According to DFT (r2SCAN), the (10-10) surface of Bi2Mg4O9 in P-3c1 (ending in O over Mg2O, O, O and Bi2O) has an outward relaxation of surface O atoms relative to the slab center of -0.01 Å. At the r2SCAN+rVV10 with HSE06 band edges level, Li on Cd's site in HgCd2Te2Se in Cmc21 (in the growth that favours it most) shows a defect formation energy ΔHD,q (q = 0, EF = EV) of 0.94 eV and a defect formation energy ΔHD,q (q = -1, EF = EV) of 0.97 eV. At the r2SCAN with HSE06 band edges level, N on Se's site in LiAsSe2 in Cc (site 4a at 0.26 0.29 0.28, in the growth that favours it most) shows a defect formation energy ΔHD,q (q = +1, EF = EV) of 2.55 eV, a defect formation energy ΔHD,q (q = 0, EF = EV) of 2.71 eV and a defect formation energy ΔHD,q (q = -1, EF = EV) of 3.19 eV. According to DFT (r2SCAN), the (0 0 1) surface plane of Cu3AsSe2S2 in C2, no. 5 (terminated by half a layer of Cu, with Se beneath) has an electron work function of 4.79 eV. At the DFT (r2SCAN) level, the (103) surface of YNi2Ge2 in I4/mmm (ending in Ni over Ge) shows an electron work function of 4.21 eV. According to r2SCAN with HSE06 band edges, the point defect Hf_i in beta-HfMo2O8 has a number of unpaired spins in charge state +4 of 0.00, a number of unpaired spins in charge state +3 of 1, a number of unpaired spins in charge state +2 of 2, a number of unpaired spins in charge state +1 of 3, a number of unpaired spins in charge state 0 of 2 and a number of unpaired spins in charge state -1 of 5. At the r2SCAN with HSE06 band edges level, the point defect H_i in SrSc2(SeO3)4 in P-1, no. 2 (under the most favorable growth conditions for the defect) shows a defect formation energy at mid-gap of 1.18 eV. At the r2SCAN+rVV10 level, WO(SO4)2 in P2_1/c, no. 14 shows a layer exfoliation energy of 14.8 meV/Å^2, an exfoliation energy of 32 meV/atom, an ionisation energy I of the free-standing layer of 9.43 eV and an electron affinity (EA) of a single layer of 5.21 eV. According to r2SCAN with HSE06 band edges, the point defect V_Y in YAG (Y3Al5O12) in Ia-3d, no. 230 (under the most favorable growth conditions for the defect) has a defect formation energy at mid-gap of 2.86 eV. At the DD-RSH-CAM level, the point defect Al_Si in AgCuHgSiS4 in I-4, no. 82 shows a (0/-1) defect level above the top of the valence band of 0.90 eV and a (0/-1) defect level below the bottom of the conduction band of 1.00 eV. At the r2SCAN with HSE06 band edges level, the point defect Ge_As in aktashite (Cu6Hg3As4S12) (Wyckoff site 3a, x = 0, y = 0, z = 0.31) shows a (0/-1) defect level above the top of the valence band of 0.04 eV and a (0/-1) defect level below the bottom of the conduction band of 1.21 eV. According to r2SCAN+rVV10 with HSE06 band edges, the point defect Fe_Mg in Mg3Sb2 in P-3m1, no. 164 (2d position, fractional coordinates 1/3, 2/3, 0.37, growth conditions that best promote this defect) (remark: further charges may be stable) has a defect formation energy at mid-gap of 1.12 eV.